According to HSE06@PBE, a rhombohedral F2NaTl(11-20) slab in R-3m (5.2 Å slab) has an EA of 2.17 eV.
At the DFT (PBEsol) level, Li4PH in I41/a shows a me* of 0.33 mₑ.
At the PBE+D3(BJ) level, SiGeS2Se2 in P21/m shows a Voigt–Reuss–Hill shear modulus of 24.71 GPa, a modulus of elasticity (Hill average) of 61.72 GPa, a highest phonon frequency at q = 0 for the cell used in the calculation of 451.2 cm⁻¹ and a ν_VRH of 0.249.
According to DFT (PBE), a Ge substitutional on Al (4-fold site) in monoclinic AlGaO3 in Cm (25% Ge-doped) (remark: doubtful: the moment doesn't fit the electron count, so bands are partly filled on this k-mesh) has a total spin magnetic moment of the cell of 0.531 μB and a largest on-site spin moment of 0.155 μB.
According to DFT (PBE), a neutral O vacancy (next to 1 Ge, 1 Hf and 1 Ti) in HfTi2GeO8 in C222 (36-atom cell, from the pure elements) (remark: doubtful: it includes the strain energy of another functional's geometry) has an energy of formation of 4.22 eV.
According to PBE+D3(BJ), a 2D sheet of CdI2-type HfS2 (2 layers thick) has an EA of 5.20 eV.
At the rSCAN level, monoclinic CoGe4Ni6PdSi4 in Cm shows a near-Fermi-level density of states (DOS, window half-width ≈ 0.4 eV) of 0.309 states/eV per atom.
At the DFT (LDA) level, monoclinic GeS4Sn in P2/m shows a harmonic average of the effective mass of holes over crystal directions of 0.794 mₑ.
At the DFT (PBE) level, a trigonal As2InTi(11-20) slab in P3m1 (6.3 Å slab) (remark: doubtful: the gap is so narrow that the bands may be crossed or inverted) shows a theoretical electronic band gap of 0.09 eV.
At the DFT (r2SCAN) level, Li2MnFeAs2O8 in Pmc21 (remark: not the ground state) shows a theoretical electronic band gap of 0.70 eV.
At the DFT (r2SCAN) level, monoclinic BaMgMnO3 in C2 shows a largest on-site spin moment of 4.362 μB.
At the DFT (LDA) level, a rhombohedral Ba2ClP(11-20) slab in R-3m (6.8 Å slab) shows a theoretical Eg^dir of 0.446 eV.
According to DFT (r2SCAN), the (100) surface of YPtGa3 in I-4m2 (8.1 Å film) (remark: doubtful: it includes the strain energy of another functional's geometry) has a surface energy σ of 1.26 J/m².
At the DFT (LDA) level, a rhombohedral Al4AsP2Sb(11-20) slab in R3m (8.1 Å slab) shows an ionisation energy of 5.36 eV.
According to DFT (LDA), a Nb(110) slab (14.0 Å slab) has a work function Φ of 4.75 eV. In the lab, it shows a work function of 4.33 eV ((110) face, photoelectric).
At the DFT (PBEsol) level, an orthorhombic GeSiTi(110) slab in F222 (4.2 Å slab) shows a work function Φ of 3.83 eV.